First-principles data

Compound & Symmetry & Case & Theory & Remark & Magnetic moment [μB per atom] & measured \\
\hline
SmAuGe & Cmc2_1 & (0001) biaxial strain, ε = -1% & DFT (PBEsol) & - & 0.0 & - \\
rock salt uranium antimonide & - & - & DFT (LDA) & - & 1.3 & - \\
C12H12Br2Cl2CuN2 & P-1 & - & HSE06+D3(BJ) & - & 0.0 & - \\
CoNiPt6 & I4/mmm & - & v2-sregTM & - & 0.5 & - \\
CdMoF6 & R-3 & - & HLE16 & - & 0.3 & - \\
gamma′-AlCo3 & - & (001) biaxial strain, ε = -1.5% & HLE17 & - & 1.1 & - \\
V2TiMoS8 & Pmm2 & - & optB86b-vdW & - & 0.1 & - \\
LaCr2Ga2 & I4/mmm & - & DFT (r2SCAN) & - & 0.0 & - \\
FeCo2Ni2 & R3m & - & DFT (r2SCAN) & - & 1.6 & - \\
IrCo8 & I4/mmm & - & DFT (LDA) & - & 1.3 & - \\
iron carbide & R-3c & parallel magnetic moments & DFT (LDA) & - & 1.2 & Fe3C (cementite, Pnma): saturation moment per atom = 1.2 μB (291 K, average per Fe atom at 18 C) \\
LaCeMn2Al6 & Fm-3m & - & DFT (PBEsol) & doubtful & 0.1 & - \\
WVSTe3 & P3m1 & - & r2SCAN+rVV10 & - & 0.2 & - \\
Co2PdFe4 & I4mm & (110) biaxial strain, ε = -1.6% & DFT (PBEsol) & - & 2.0 & - \\
Zr3Cr2C2N3 & R3m & - & DFT (PBEsol) & - & 0.4 & - \\
ScMnGe & P4/nmm & - & r2SCAN+rVV10 & - & 1.2 & - \\